- tetragonal GaMnGe [P4/nmm, tetragonal]: MACE-MPA-0 (machine-learned potential) cell volume per atom 15.0 Å3/atom
- rhombohedral BiInK₂Cl₆ [R3, rhombohedral], applied [112̄0]–[0001] shear of +1.12%: DD-r²SCANH calculated lowest direct bandgap 4.158 eV
- monoclinic Hg₄CdSeS₂Te₂ [Cm, monoclinic]: PBEsol B0 49 GPa
- rhombohedral NiPtZr₂Ge₂ [R3m, rhombohedral]: MACE-MPA-0 (machine-learned potential) Hill-averaged shear modulus GH 61.22 GPa, Hill-averaged Young's modulus 163.0 GPa, c11 242.2 GPa, c12 122.8 GPa, c13 112.5 GPa, c33 271.1 GPa
- rhombohedral BiInK₂I₆ [R3, rhombohedral]: PET-OMat-S (machine-learned potential) c44 5.80 GPa, highest Gamma-point phonon wavenumber of the calculated cell 102.7 cm-1, Poisson's ratio from the Hill-averaged bulk and shear moduli 0.331, polycrystalline longitudinal elastic wave velocity vl 2.046 km s⁻¹, vt (polycrystal) 1.029 km s⁻¹, Debye temperature from elastic constants 93.82 K
- monoclinic Zn₂AgAu₂Sr [C2/m, monoclinic]: PET-OMat-S (machine-learned potential) cell volume per atom 21.3 Å3/atom
- tetragonal Cu₂Nb [I4/mmm, tetragonal]: PET-OMat-S (machine-learned potential) Hill-averaged shear modulus GH 56.76 GPa, Hill-averaged Young's modulus 151.2 GPa, c11 241.3 GPa, c12 114.9 GPa, c13 118.8 GPa, c33 178.3 GPa
- orthorhombic InAgPdPt [Pmmm, orthorhombic]: PBEsol B0 168 GPa
- monoclinic HgZn₂AgMg₂ [C2/m, monoclinic], +2.25% biaxial strain parallel to (001): HSE06 density of states within about 0.2 eV of the Fermi energy 0.240 states/eV per atom, average in-plane stress (σxx + σyy)/2 (tensile > 0) 2.975 GPa
- VPd3 [Pm-3m], +0.8% biaxial strain in the (111) plane: r2SCAN (remark: not the ground state) unit-cell parameter a 3.892 angstrom, mass density 10.43 g/cc, average nearest-neighbour interatomic distance 2.740 angstrom, smallest first-neighbour distance of palladium 2.740 angstrom, longest center-to-vertex distance in the Pd coordination polyhedron 2.763 angstrom, strain component in the direction normal to (111) -0.459 %
- monoclinic VWSiGe₃ [Cm, monoclinic]: PET-OMAD-S (machine-learned potential) formation energy -0.20 eV atom⁻¹
- hexagonal CdBaOPo [P6₃mc, hexagonal], +1.5% biaxial strain parallel to (101̄0): vdW-DF2 calculated lowest direct bandgap 0.356 eV
- tetragonal Zn₂SSe [P4̄m2, tetragonal], +0.8% biaxial strain parallel to (001): PBEsol E_strain 0.698 meV per atom, average in-plane stress (σxx + σyy)/2 (tensile > 0) 0.670 GPa
- HfW2TiO8 [Imm2]: PBEsol B0 251 GPa
- hexagonal V₆Ge₂P [P6̄2m, hexagonal]: r2SCAN density of states within about 0.2 eV of the Fermi energy 0.998 states/eV per atom
- monoclinic LuHOSe [P2₁/m, monoclinic]: HSE06 calculated bandgap energy 3.15 eV